DFT results

compound  space group  system  theory  result
BrLa$_{2}$O$_{4}$Y  P4/mmm  -  DFT-r2SCAN  magnetization M 0.0 Bohr magnetons per atom
CuHfKS$_{3}$  Cmcm  -  DFT-r2SCAN  decomposition energy ΔE$_{d}$ (compound minus competing phases) -74 meV/atom
BaGeN$_{2}$  Cmce  -  r2SCAN+rVV10  compression modulus 100 GPa
La3BC2N  Cmcm  -  DFT-r2SCAN  volume 18 Å^3/atom
AsGe$_{2}$N$_{39}$Si$_{18}$Zn$_{20}$  P1  -  DFT-r2SCAN  ion-clamped dielectric constant (r²SCAN) 5.15
Cu$_{2}$Ni$_{3}$  I4/mmm  (001) surface plane  DFT-r2SCAN  r2SCAN-calculated energy of nondissociative adsorption of H$_{2}$O -0.30 eV
HfZrAl2C2N2  R-3m  -  DFT-r2SCAN  theoretical density 6.41 g cm⁻³; decomposition energy ΔE$_{d}$ (compound minus competing phases) 265 meV/atom; cohesive energy (E$_{coh}$) 6.58 eV per atom
Re3Ni2Ir  Pmma  (031) surface, no spin  DFT-r2SCAN  work function φ 5.0 eV
ordered ScHf$_{0.75}$Zr$_{0.25}$Fe$_{4}$  P-43m  (110) surface plane  DFT-r2SCAN  surface energy 2.4 J m-2
Be3VN3  P-6m2  -  DFT-r2SCAN  heat of formation -1.2 eV per atom
MgN$_{2}$Zr  R3m  -  DFT-r2SCAN  compression modulus 175 GPa
BiHfS3Cl  Pnma  -  r2SCAN+rVV10  volume 26 Å^3/atom